Calculated properties

According to PBE+U, LuEuGa2 (space group Pbcm) has a theoretical k-mesh bandgap (can be wider than the actual bandgap, values under 0.1 eV given as 0) of 0.00 eV.
According to r2SCAN, Tl2MnAlO4 (space group Imma) has a theoretical k-mesh bandgap (can be wider than the actual bandgap, values under 0.1 eV given as 0) of 0.00 eV.
According to PBE+U, Cd2BiVO6 (space group Cmc21) has a theoretical k-mesh bandgap (can be wider than the actual bandgap, values under 0.1 eV given as 0) of 2.31 eV.
According to PBE, PrLa3Co8P8 (space group P4/mmm) (remark: 4f levels left out) has a theoretical k-mesh bandgap (can be wider than the actual bandgap, values under 0.1 eV given as 0) of 0.00 eV.
At the PBE+U level, NaTi6Mn2O13 (space group R-3) shows a theoretical k-mesh bandgap (can be wider than the actual bandgap, values under 0.1 eV given as 0) of 0.00 eV.
According to r2SCAN, ZnCrFeO4 spinel (space group Imma) has a theoretical k-mesh bandgap (can be wider than the actual bandgap, values under 0.1 eV given as 0) of 0.91 eV.
At the r2SCAN level, PdZnCr4O8 (space group F-43m) shows a theoretical k-mesh bandgap (can be wider than the actual bandgap, values under 0.1 eV given as 0) of 0.00 eV.
At the r2SCAN level, Mn2Au5O6 (space group P-31m) shows a theoretical k-mesh bandgap (can be wider than the actual bandgap, values under 0.1 eV given as 0) of 0.00 eV.
At the PBE+U level, K2NiGaF7 (space group Imma) shows a theoretical k-mesh bandgap (can be wider than the actual bandgap, values under 0.1 eV given as 0) of 5.12 eV.
According to PBE+U, Eu2CdAs2 (space group Cmc2_1) has a theoretical k-mesh bandgap (can be wider than the actual bandgap, values under 0.1 eV given as 0) of 0.24 eV.
At the PBE level, ZrTiFeCo3 (space group P-3m1) shows a theoretical k-mesh bandgap (can be wider than the actual bandgap, values under 0.1 eV given as 0) of 0.00 eV.
According to r2SCAN, Cs2Cu3FeO4 (space group Ibam) has a theoretical k-mesh bandgap (can be wider than the actual bandgap, values under 0.1 eV given as 0) of 0.31 eV.